amorphous indium gallium zinc oxide with an atomic ratio of In:Ga:Zn = 2:3:1, 12 O atoms (those within 4 Å of the defect) at an O vacancy (charge 0; the missing O was bonded to 2 Ga and 1 Zn; nearest metals Ga at 1.5 Å, Zn at 1.8 Å, In at 2.5 Å, Ga at 3.0 Å and Zn at 3.2 Å); r²SCAN (remark: not checked against measurements; a learned potential made the glass); average initial-state O 1s BE shift vs. the same atoms in the defect-free cell -0.12 eV